Calculated properties

DSH gives monoclinic MgHfSiO5 in Cc, #9 (at 8 GPa) a theoretical smallest direct gap of 8.119 eV.
r2SCAN predicts that K2GeCl6 in I4/m has a lowest optical phonon at the zone centre (negative if imaginary) of 23.02 cm⁻¹, a mean electronic relative permittivity of 2.827 and a long-wavelength refractive index (mean over directions) of 1.681.